compound & symmetry & system & method & remark & electron effective mass m* [m_e] \\
\hline
rhombohedral NiCu2Mn2O6 & R3, rhombohedral & - & AM05 & - & 1.43 \\
trigonal Mg2Ga2S2Se3 & P-3m1, trigonal & - & optPBE-vdW & - & 0.14 \\
C18H10Cl2N2 & P21/c & - & r2SCAN+D3(BJ) & doubtful & 3.67 \\
tetragonal Rb2CaMgSb2 & P-4m2, tetragonal & +1% uniaxial strain along [001] & DFT-r2SCAN & - & 0.19 \\
BaSr3Hf4O12 & Amm2 & - & optB86b-vdW & - & 0.58 \\
tetragonal Rb2ZnSnTe4 & I-42m, tetragonal & - & DFT (LDA) & - & 0.33 \\
monoclinic C3H5AuClN & P2_1/m, monoclinic & - & r2SCAN+D3(BJ) & - & 2.34 \\
monoclinic K4Pt2Te3Se & Cm, monoclinic & +1.6% biaxial strain in the (100) plane & DFT-PBEsol & doubtful & 0.39 \\
monoclinic C6H5NO3 & P2_1/m, monoclinic & at 1 GPa & DFT (LDA) & - & 2.20 \\
tetragonal RbCl2 & I4/mmm, tetragonal & - & HISS & - & 1.37 \\
orthorhombic C2Cl4N3P & Cmcm, orthorhombic & at 0.5 GPa & r2SCAN+D3(BJ) & doubtful & 3.87 \\
cubic AgBaCoH6 & F-43m, cubic & - & DFT-PBEsol & - & 0.96 \\
Hf2SnS2Se4 & P3m1 & at 3 GPa & GLLB-SC & - & 0.44 \\
γ-magnesium orthogermanate & - & - & DFT-HSE06 & - & 0.34 \\
triclinic C20F14N4 & P-1, triclinic & at 3 GPa & HSE06+D3(BJ) & doubtful & 3.03 \\
BaSrRhH5 & Imm2 & +2.4% uniaxial strain along [100], other dimensions held & EV93 & - & 0.80 \\
GeSb2Te4 & - & sheet, +2% uniaxial strain along a shortest lattice vector & DFT (LDA) & doubtful: the gap is so narrow that the bands may be inverted & 0.10 \\
monoclinic LuInCu2Te4 & P2/m, monoclinic & - & mBJ & doubtful & 0.18 \\
TaI3Br & C2/m & - & HSE06+D3(BJ) & - & 1.16 \\
orthorhombic Li2Si3O7 (lithium trisilicate) & Pbcm, orthorhombic & - & DFT-PBEsol & - & 0.55 \\
monoclinic C2H2N4O12 & P2_1/c, monoclinic & - & r2SCAN+D3(BJ) & - & 7.79 \\
monoclinic C12H14N4O2 & P2_1/c, monoclinic & at 6 GPa & HSE06+D3 & - & 1.72 \\
X2 phase yttrium monosilicate & - & +1% biaxial strain in the (010) plane & DFT-r2SCAN & - & 0.59 \\
SrSnZr2O6 & R3 & - & DFT-HSE06 & - & 2.04 \\
ilmenite-type zinc tin trioxide & - & -1% uniaxial strain along [0001] & DFT-r2SCAN & - & 0.22 \\
monoclinic K4AuCuAsP & Cm, monoclinic & at 1 GPa & N12 & - & 0.38 \\
monoclinic MgCd3Hf4N8 & C2, monoclinic & - & DFT-r2SCAN & - & 0.48 \\
matlockite-type bismuthyl bromide & - & -4.5% biaxial strain in the (001) plane, other dimensions held & mTASK & - & 0.38 \\
trigonal PbCdSe2 & P3m1, trigonal & at 8 GPa & DFT (LDA) & doubtful & 0.73 \\
ordered SnSe0.5Te0.5 & - & atomically thin sheet & DFT-HSE06 & doubtful & 0.16 \\
orthorhombic Cd7HgSeTe7 & Pmm2, orthorhombic & - & LMBJ & - & 0.14 \\
tetragonal PbCdS2 & I-42d, tetragonal & on the lattice of PbZnS2 & DFT-r2SCAN & - & 0.43 \\